Computed values

At the LDA level, Ag3VTe4 in P-43m shows a reciprocal of the direction-averaged inverse hole effective mass of 0.383 m0, a Voigt–Reuss–Hill shear modulus of 10.00 GPa, an E_VRH of 26.50 GPa, a second-order elastic constant C11 of 44.64 GPa, a second-order elastic constant C12 of 15.65 GPa and a second-order elastic constant C44 of 7.77 GPa.